Calculated properties

DFT (LDA) gives Sn₂WReS₈ (space group Pmm2) (remark: doubtful: the cells may differ in a second way, such as a distortion that only some of them made, so their differences needn't come from the stated change) a formation energy of -0.50 eV per atom. DFT (PBE) gives Ca₂TiSnO₆ (space group P4/mmm) a formation energy of -2.58 eV per atom. DFT (r2SCAN) gives Ti₈Al₄CN₃ (space group P3̄m1) a formation energy of -1.18 eV per atom. DFT (PBE) gives Sn₂SSe (space group Pmm2) a formation energy of -0.42 eV per atom. DFT (PBE) gives MoAl2 (space group I41/amd) a formation energy of -0.15 eV per atom. DFT (LDA) gives CdZnS₂ (space group F4̄3m) a formation energy of -0.77 eV per atom. r²SCAN+rVV10 gives CaBaTi₂O₆ (space group Pmm2) (remark: doubtful: it includes the strain energy of another functional's geometry) a formation energy of -3.49 eV per atom. DFT (PBEsol) predicts that cubic perovskite barium titanium oxide has a formation energy of -3.22 eV per atom. Experiment gives BaTiO3 (P4mm) a formation enthalpy of -1659.8 kJ/mol (298 K). DFT (PBE) gives Cs₂CuScCl₆ (space group P3̄m1) a formation energy of -2.00 eV per atom. PBE+D3(BJ) gives HfZrS₂Se₂ (space group P3̄m1) a formation energy of -1.51 eV per atom. PBE+U gives Li₂Mn₂Al₂O₇ (space group P3̄1c) a formation energy of -2.22 eV per atom. PBE+D3(BJ) gives BiSb₅Te₆ (space group P3m1) a formation energy of -0.11 eV per atom. DFT (PBE) predicts that TmMnAl₃ (space group Pnma) has a formation energy of -0.32 eV per atom. r²SCAN+rVV10 gives Zr₃Nb₂N₅ (space group R3̄m) (remark: doubtful: it includes the strain energy of another functional's geometry) a formation energy of -1.68 eV per atom. MACE-MPA-0+D3(BJ) (machine-learned potential) predicts that Ba₂GaTaN₄ (space group P4mm) has a formation energy of -0.94 eV per atom. DFT (LDA) gives Ge₂SSe (space group Pmn2₁) (remark: doubtful: it includes the strain energy of another functional's geometry) a formation energy of -0.27 eV per atom. DFT (PBEsol) gives a sheet of Ga₂SeS a formation energy of -0.59 eV per atom. SevenNet-0 (machine-learned potential) predicts that MnFe3 (space group P-6m2) has a formation energy of -0.06 eV per atom. LAK predicts that HfTaTiO6 (space group Imm2) (remark: doubtful: it includes the strain energy of another functional's geometry) has a formation energy of -3.29 eV per atom. DFT (PBE) predicts that a sheet of TaSeS has a formation energy of -0.93 eV per atom. rev-vdW-DF2 gives Sn₂AsF (space group Pmn2₁) a formation energy of -0.83 eV per atom. DFT (PBEsol) gives a sheet of KSbSeTe a formation energy of -0.53 eV per atom. revPBE gives Ni3Sb (space group P63/mmc) (remark: doubtful: it includes the strain energy of another functional's geometry) a formation energy of -0.08 eV per atom. Experimentally, Ni3Sb (δ, Pmmn) has a formation enthalpy of -75.3 kJ/mol. DFT (PBE) gives Ir2Ag2AlAs (space group P4mm) a formation energy of -0.19 eV per atom. MACE-MPA-0 (machine-learned potential) predicts that LiAgO (space group F4̄3m) has a formation energy of -0.74 eV per atom. PET-OMAD-S (machine-learned potential) gives NbLi (space group Pmma) a formation energy of 0.52 eV per atom. optB88-vdW gives Pt₃S₂Se₄ (space group C2/m) (remark: doubtful: it relaxed to a cell whose proportions differ from the given one's by over 8%) a formation energy of -0.43 eV per atom. DFT (PBEsol) predicts that Pb₃Ti₂SnO₉ (space group P4/mmm) has a formation energy of -2.06 eV per atom. PET-OMAD-S+D3(BJ) (machine-learned potential) gives NaSrIn₃P₄ (space group P4̄3m) a formation energy of -0.24 eV per atom. DFT (LDA) predicts that Hg2ZnTe3 (space group C2) (remark: doubtful: it includes the strain energy of another functional's geometry) has a formation energy of -0.16 eV per atom. vdW-DF-cx predicts that RuCo (space group Pm3̄m) has a formation energy of 0.35 eV per atom. MACE-MPA-0 (machine-learned potential) predicts that Hf₃GeO₈ (space group P4/mmm) has a formation energy of -3.01 eV per atom.